Computed values

[HSE06@PBE] cubic PbZrO3 (Pm-3m): calculated direct band gap = 3.481 eV
[HSE06@PBE] LuCaBaAsO6 (F-43m): calculated direct band gap = 4.838 eV